First-principles data

According to rev-vdW-DF2, the reaction Ta(NH2)I* → Ta(NH)I* + H* on N-terminated ε-TaN(10-11) (remark: this method puts whole depositions too far uphill) has an energy of reaction with all species adsorbed separately of -1.01 eV.